FeGa2Al6 [P-62m] / PBEsol+DMFT at 600 K with a fixed double counting / proportion of states on the magnetic ions at the poorer edge of the DMFT band gap, defined as 0 if the gap is absent or set by a broad band 0.00 % / DMFT lasting moment m averaged over the Fe sites 0.37 Bohr magnetons